Computed values

anatase vanadium dioxide [I41/amd], lattice fixed to that of NbO2
functional: WC
total magnetic moment per atom: 0.33 μB per atom

B2 iron monoaluminide
functional: r2SCAN meta-GGA
total magnetic moment per atom: 0.39 μB per atom